Computed values

[PET-OMat-S (machine-learned potential)] Ga2BP3 in P3m1 (remark: without LO-TO splitting): maximum zone-center phonon frequency (no LO-TO splitting) = 710 cm^-1